{"compound": "BaMgZnAl intermetallic", "space_group": "F4̄3m", "system": "1.5 GPa", "method": "PBEsol", "D(E) averaged from about 0.2 eV below to about 0.2 eV above EF [states/eV per atom]": 0.473, "mean carrier speed at the Fermi energy [10⁵ m/s]": 6.714}